{"compound": "InGaZnO4 in the amorphous phase", "system": "O atom (bonded to 2 Ga and 1 Zn at 1.80 to 1.92 Å), defect-free quenched configuration #1", "method": "HSE06 on r²SCAN geometries", "remark": "such values missed their lab check; a learned potential made the glass", "¹⁷O quadrupole coupling constant (C_Q) [MHz]": 3.88}